r2SCAN+rVV10 run on Mo₂N₃ (P6₃/mmc, no. 194) finished: cell volume per atom = 9.7 Å^3/atom